DFT results

At the HSE06 (relaxed in HSE06) level, interstitial molecular N₂ in amorphous InGaZnO₄ quenched at 3 K/ps (site next to a void, relaxing at q = 0 to an N₂ molecule with no N–metal bonds, Fermi level at the CBM, referenced to gas-phase N₂) (remark: a learned potential made the glass; not checked against measurements; without dispersion; one site in one model) shows a ΔEf (charge 0) of 1.15 eV. According to rev-vdW-DF2, CHCHC(CC)CHCHCC/Ru(0001) (remark: this method missed its lab check) has a formation energy relative to CH₄(g) and H₂(g) of 9.55 eV. At the RPBE//rev-vdW-DF2 level, Cp adsorbed on Mo(110) precovered with 10.7 O per nm² (lateral cell area: 1.12 nm²) (remark: the same calculation in rev-vdW-DF2 missed its lab check on clean surfaces; the layer has a lower arrangement that the search missed) shows a formation energy relative to CH₄(g) and H₂(g) of 6.28 eV and a change in adsorption energy relative to the clean surface (positive = weaker binding) of 0.95 eV. According to rev-vdW-DF2, CF₃C(O)CC(O)CFO/Cu(111) (remark: this method missed its lab check) has an E_form using H₂O, CH₄, HF and H₂ gases as references of 9.98 eV. According to r2SCAN+rVV10//rev-vdW-DF2, SiH₃SiHSiH₃/t-MoSi₂(112) (Si-terminated) (remark: the same calculation in rev-vdW-DF2 missed its lab check) has a formation energy relative to SiH₄(g) and H₂(g) of -1.09 eV. According to RPBE//rev-vdW-DF2, CH₃C/Ir(111) (remark: the same calculation in rev-vdW-DF2 missed its lab check) has a formation energy relative to CH₄(g) and H₂(g) of 1.35 eV. At the rev-vdW-DF2 level, the cyclic adsorbate cyclo[C(CHC)CCHCHCH] on a Rh(211) slab (remark: this method missed its lab check) shows a formation energy relative to CH₄(g) and H₂(g) of 6.56 eV. At the optB88-vdW//rev-vdW-DF2 level, Ta(HN(CH3)2)(N(CH3)2)(NH2) adsorbed on N-terminated ε-TaN(10-11) (remark: the same calculation in rev-vdW-DF2 missed its lab check) shows a formation energy ΔEf with respect to solid tantalum and gaseous CH₄, NH₃ and H₂ of -0.44 eV. According to rev-vdW-DF2, SiH3 adsorbed on Ni/Si-terminated NiSi(111) precovered with 1.3 (Cp) per nm² (1.54 nm² cell) (remark: this method missed its lab check on clean surfaces) has a formation energy relative to SiH₄(g) and H₂(g) of -0.91 eV. According to rev-vdW-DF2, Al(hfac)(CH3) adsorbed on Al-terminated θ-CuAl2(001) (hfac: hexafluoroacetylacetonate) (remark: this method missed its lab check) has a ΔEf (vs. Al(s), CH₄(g), H₂O(g), HF(g), H₂(g)) of 6.22 eV. At the r2SCAN+rVV10//rev-vdW-DF2 level, Ti(CH3)Cl adsorbed on Al-terminated Al3Ti(110) (remark: the same calculation in rev-vdW-DF2 missed its lab check) shows a formation energy ΔEf with respect to solid titanium and gaseous CH₄, HCl and H₂ of -1.76 eV. At the RPBE//rev-vdW-DF2 level, SiI₂OCH(CH₃)₂ adsorbed on C54-TiSi₂(111) with Si termination (remark: the same calculation in rev-vdW-DF2 missed its lab check) shows a formation energy, gas references CH₄, H₂O, SiH₄, HI and H₂ of 0.65 eV. According to RPBE//rev-vdW-DF2, CN on Si-precovered (16.1 nm⁻²), Si-terminated CoSi₂(111) (lateral cell area: 1.12 nm²) (remark: the same calculation in rev-vdW-DF2 missed its lab check on clean surfaces) has an E_f [CH₄(g)/NH₃(g)/H₂(g) reference] of 2.82 eV and a change in adsorption energy relative to the clean surface (positive = weaker binding) of -0.21 eV. According to optB88-vdW//rev-vdW-DF2, Al(C2H5) adsorbed on Al-terminated γ-TiAl(110) (remark: the same calculation in rev-vdW-DF2 missed its lab check) has a ΔEf (vs. Al(s), CH₄(g), H₂(g)) of 0.36 eV.